Computed values

Q: What does EV93 give for tetragonal C<sub>2</sub>HgN<sub>2</sub> (I-42d) (+3% [110]/[001] shear strain)?
A: The direction-averaged hole mass m<sub>h</sub> (harmonic mean) is 2.612 mₑ.

Q: What does r2SCAN+D4 give for triclinic C<sub>22</sub>H<sub>24</sub>S<sub>2</sub> (P-1) (P = 1.5 GPa) (remark: doubtful)?
A: The direction-averaged hole mass m<sub>h</sub> (harmonic mean) is 2.210 mₑ.

Q: What does GGA-PBEsol give for monoclinic Al<sub>2</sub>GeS<sub>4</sub> (C2/m) (remark: doubtful: the gap is so narrow that the bands may be inverted)?
A: The direction-averaged hole mass m<sub>h</sub> (harmonic mean) is 0.235 mₑ.

Task: estimate the r²SCAN result for orthorhombic Ag<sub>2</sub>O<sub>3</sub> (Fdd2) (remark: doubtful).
Answer: direction-averaged hole mass m<sub>h</sub> (harmonic mean) 2.956 mₑ

Task: estimate the WC result for monoclinic AgO<sub>2</sub>PS<sub>2</sub>Zn (C2).
Answer: direction-averaged hole mass m<sub>h</sub> (harmonic mean) 1.056 mₑ

Task: estimate the TM result for trigonal IrRbS<sub>2</sub> (P-3m1).
Answer: direction-averaged hole mass m<sub>h</sub> (harmonic mean) 0.958 mₑ

Q: What does mTASK give for InGaAl5N7 (R3m)?
A: The direction-averaged hole mass m<sub>h</sub> (harmonic mean) is 0.746 mₑ.

Q: What does r2SCAN+rVV10 give for SnGe6Se3Te4 (R3m) (+1.5% biaxial strain in the (0001) plane) (remark: doubtful: two programs disagree under rev-vdW-DF2)?
A: The direction-averaged hole mass m<sub>h</sub> (harmonic mean) is 1.240 mₑ.

Q: What does r²SCAN give for Pb2LiCuS2F2 (P-4m2) (-3.6% biaxial strain in the (001) plane, other dimensions held)?
A: The direction-averaged hole mass m<sub>h</sub> (harmonic mean) is 0.965 mₑ, the strain-induced change in total energy is 27.20 meV atom⁻¹ and the average in-plane stress (tensile positive) is -7.029 GPa.

Task: estimate the optB88-vdW result for tetragonal Al<sub>2</sub>GeSe (I-42d).
Answer: direction-averaged hole mass m<sub>h</sub> (harmonic mean) 0.563 mₑ

Task: estimate the vdW-DF2 result for Si2HCl5 (P21/c) (at 1.5 GPa).
Answer: direction-averaged hole mass m<sub>h</sub> (harmonic mean) 2.371 mₑ

Task: estimate the LMBJ result for orthorhombic Cd<sub>3</sub>S<sub>2</sub>Te<sub>2</sub>Zn (Pmm2) (remark: doubtful).
Answer: direction-averaged hole mass m<sub>h</sub> (harmonic mean) 0.430 mₑ